First-principles data

compound & case & functional & remark & average Bader charge of the cations in cation plane 1 [e] & average Bader charge of the cations in cation plane 2 [e] & average Bader charge of the cations in cation plane 3 [e] & average Bader charge of the cations in cation plane 4 [e] & average Bader charge of the cations in cation plane 5 [e] & average Bader charge of the cations in cation plane 6 [e] \\
\hline
orthorhombic (Pca2_1) Hf0.5Zr0.5O2(001) ferroelectric capacitor with N-terminated TiN(111) electrodes at zero bias & 6 cation planes thick, ordered alloy, rock-salt TiN strained to fit the film, abrupt single-domain model, polarization counted from cubic fluorite, planes counted from the interface that the polarization points away from & r²SCAN+rVV10 & not checked against measurements; an electrode reconstructed & 2.62 & 2.66 & 2.67 & 2.67 & 2.67 & 2.59 \\